Simulation summary

Formula & Space group & System & Theory & Remark & Result \\
\hline
NbFeNiGa & I$\bar{4}$m2, no. 119 & neutral Ni vacancy ($\mathrm{V_{Ni}}$), 32-site supercell & r2SCAN & - & mean outward shift of the defect site's first shell of neighbours -0.024 Å; largest shift of a host atom 0.185 Å \\
VNbW$_{2}$O$_{10}$ & P4mm, no. 99 & neutral vanadium antisite on the W site, 28-site supercell & r2SCAN & - & mean outward shift of the defect site's first shell of neighbours -0.041 Å; largest shift of a host atom 0.110 Å \\
SrRhIrGe$_{2}$ & I$\bar{4}$m2, no. 119 & neutral Ge vacancy ($\mathrm{V_{Ge}}$), 25-site supercell & r2SCAN & - & mean outward shift of the defect site's first shell of neighbours -0.011 Å; largest shift of a host atom 0.086 Å \\
CdHgZn$_{2}$S$_{4}$ & Pm, no. 6 & neutral Zn antisite on the Cd site ($\mathrm{Zn_{Cd}}$), 32-site supercell & HSE06 & - & mean outward shift of the defect site's first shell of neighbours -0.146 Å; largest shift of a host atom 0.155 Å \\
Ca$_{2}$MgSbBi & Cmc2$_{1}$, no. 36 & neutral Ca antisite on the Mg site ($\mathrm{Ca_{Mg}}$), 30-site supercell & r2SCAN & - & mean outward shift of the defect site's first shell of neighbours 0.120 Å; largest shift of a host atom 0.238 Å \\
Mg$_{6}$La$_{2}$Si$_{3}$ & P31m, no. 157 & neutral La vacancy ($\mathrm{V_{La}}$), 66-site supercell & r2SCAN & - & mean outward shift of the defect site's first shell of neighbours -0.017 Å; largest shift of a host atom 0.299 Å \\
dipotassium hexafluoronickelate (K$_{2}$NiF$_{6}$) & Fm$\bar{3}$m, no. 225 & neutral F vacancy ($\mathrm{V_{F}}$), 36-site supercell & HSE06 & - & mean outward shift of the defect site's first shell of neighbours -0.106 Å; largest shift of a host atom 0.279 Å \\
Ge$_{3}$Si$_{5}$C$_{6}$ & Cm, no. 8 & neutral Si antisite on the Ge site ($\mathrm{Si_{Ge}}$) (next to 2 C), 42-site supercell & r2SCAN & - & mean outward shift of the defect site's first shell of neighbours -0.054 Å; largest shift of a host atom 0.054 Å \\
SnGe$_{4}$Si & P1, no. 1 & neutral Sn antisite on the Ge site ($\mathrm{Sn_{Ge}}$) (site 3 of 8), 24-site supercell & r2SCAN & - & mean outward shift of the defect site's first shell of neighbours 0.107 Å; largest shift of a host atom 0.135 Å \\
TaCo$_{7}$ & Fm$\bar{3}$m, no. 225 & neutral Co vacancy ($\mathrm{V_{Co}}$) (next to 12 Co), 32-site supercell & r2SCAN & - & mean outward shift of the defect site's first shell of neighbours -0.019 Å; largest shift of a host atom 0.019 Å \\
GeGa4Se7 & Pc & neutral Ge vacancy, 48-atom cell & r2SCAN & - & mean outward shift of the defect site's first shell of neighbours 0.011 Å; largest shift of a host atom 0.390 Å \\
aluminium orthovanadate (AlVO$_{4}$) & P2/c, no. 13 & neutral O vacancy ($\mathrm{Vac_{O}}$) (next to 2 Al and 1 V), 24-site supercell & HSE06 & - & mean outward shift of the defect site's first shell of neighbours 0.227 Å; largest shift of a host atom 0.428 Å \\
Al$_{2}$AsSb & Cm, no. 8 & neutral Al vacancy ($\mathrm{V_{Al}}$) (next to 2 Al, 4 As and 2 Sb), 32-site supercell & PBEsol & - & mean outward shift of the defect site's first shell of neighbours -0.086 Å; largest shift of a host atom 0.542 Å \\
FeAlSi & I4mm & neutral Al vacancy, 27-atom cell & r2SCAN & - & mean outward shift of the defect site's first shell of neighbours -0.068 Å; largest shift of a host atom 0.323 Å \\
MgRh$_{4}$Al$_{3}$ & P4/mmm, no. 123 & neutral Mg vacancy ($\mathrm{V_{Mg}}$), 32-site supercell & r2SCAN & - & mean outward shift of the defect site's first shell of neighbours -0.040 Å; largest shift of a host atom 0.040 Å \\
Ga$_{5}$AlAs$_{3}$Sb$_{3}$ & P3m1, no. 156 & neutral Al antisite on the Sb site ($\mathrm{Al_{Sb}}$) (next to 1 Al and 3 Ga), 48-site supercell & r2SCAN & - & mean outward shift of the defect site's first shell of neighbours -0.096 Å; largest shift of a host atom 0.137 Å \\
InAl$_{5}$P$_{3}$Sb$_{3}$ & P3m1, no. 156 & neutral P antisite on the Al site ($\mathrm{P_{Al}}$) (site 4 of 5), 48-site supercell & r2SCAN & - & mean outward shift of the defect site's first shell of neighbours 0.026 Å; largest shift of a host atom 0.071 Å \\
LaYAsSb & R3m, no. 160 & neutral Sb antisite on the As site ($\mathrm{Sb_{As}}$), 28-site supercell & r2SCAN & - & mean outward shift of the defect site's first shell of neighbours 0.093 Å; largest shift of a host atom 0.106 Å \\
TiWMoAl & F$\bar{4}$3m, no. 216 & neutral W vacancy ($\mathrm{V_{W}}$), 32-site supercell & r2SCAN & - & mean outward shift of the defect site's first shell of neighbours -0.035 Å; largest shift of a host atom 0.134 Å \\
YGe$_{2}$TaO$_{8}$ & I$\bar{4}$m2, no. 119 & neutral O vacancy ($\mathrm{V_{O}}$) (site 1 of 2), 36-site supercell & r2SCAN & doubtful: the result may have an error that comes from the set-up or the analysis & mean outward shift of the defect site's first shell of neighbours -0.307 Å \\
zincblende titanium(IV) carbide & F$\bar{4}$3m, no. 216 & neutral Ti vacancy ($\mathrm{V_{Ti}}$), 54-site supercell & r2SCAN & - & mean outward shift of the defect site's first shell of neighbours 0.258 Å; largest shift of a host atom 0.258 Å \\
Ca$_{2}$Ir$_{4}$Ga$_{3}$Sn & P$\bar{4}$m2, no. 115 & neutral Ca antisite on the Ga site ($\mathrm{Ca_{Ga}}$) (4-fold site), 30-site supercell & r2SCAN & - & mean outward shift of the defect site's first shell of neighbours 0.212 Å; largest shift of a host atom 0.226 Å \\
ScHfAl$_{4}$ & F$\bar{4}$3m, no. 216 & neutral Sc antisite on the Al site ($\mathrm{Sc_{Al}}$), 48-site supercell & r2SCAN & - & mean outward shift of the defect site's first shell of neighbours 0.036 Å; largest shift of a host atom 0.043 Å \\
Ta$_{2}$CrS$_{6}$ & C2/m, no. 12 & neutral S vacancy ($\mathrm{V_{S}}$) (next to 2 Cr and 1 Ta), 36-site supercell & rVV10 & - & mean outward shift of the defect site's first shell of neighbours 0.286 Å; largest shift of a host atom 0.587 Å \\
FePt$_{2}$Ni & P4/mmm, no. 123 & neutral Ni vacancy ($\mathrm{V_{Ni}}$), 32-site supercell & r2SCAN & - & mean outward shift of the defect site's first shell of neighbours -0.016 Å; largest shift of a host atom 0.037 Å \\
MgHg$_{4}$SeTe$_{4}$ & Imm2, no. 44 & neutral Hg vacancy ($\mathrm{V_{Hg}}$) (site 4 of 4), 30-site supercell & r2SCAN & - & mean outward shift of the defect site's first shell of neighbours -0.182 Å; largest shift of a host atom 0.283 Å \\
Pb2CdS3 & P-3m1 & neutral Pb vacancy, 24-atom cell & r2SCAN & - & mean outward shift of the defect site's first shell of neighbours 0.163 Å; largest shift of a host atom 0.232 Å \\
Ba$_{2}$Cu$_{2}$HfS$_{5}$ & C2/m, no. 12 & neutral Cu vacancy ($\mathrm{V_{Cu}}$), 30-site supercell & r2SCAN & - & mean outward shift of the defect site's first shell of neighbours 0.013 Å; largest shift of a host atom 0.115 Å \\
GaAlP$_{2}$ & P2/m, no. 10 & neutral P antisite on the Ga site ($\mathrm{P_{Ga}}$), 48-site supercell & r2SCAN & - & mean outward shift of the defect site's first shell of neighbours 0.018 Å; largest shift of a host atom 0.065 Å \\
Sn$_{3}$Si$_{3}$CGe$_{5}$ & Cm, no. 8 & neutral Ge vacancy ($\mathrm{V_{Ge}}$) (site 2 of 5), 36-site supercell & r2SCAN & - & mean outward shift of the defect site's first shell of neighbours -0.066 Å; largest shift of a host atom 0.451 Å \\
Ti$_{2}$IrRhNi$_{2}$Al$_{2}$ & P$\bar{4}$m2, no. 115 & neutral Al vacancy ($\mathrm{V_{Al}}$), 32-site supercell & r2SCAN & - & mean outward shift of the defect site's first shell of neighbours 0.008 Å; largest shift of a host atom 0.061 Å \\
SrAg$_{2}$SnS$_{3}$Se & P1, no. 1 & neutral Ag vacancy ($\mathrm{V_{Ag}}$) (site 2 of 2), 32-site supercell & r2SCAN & - & mean outward shift of the defect site's first shell of neighbours 0.030 Å; largest shift of a host atom 0.368 Å \\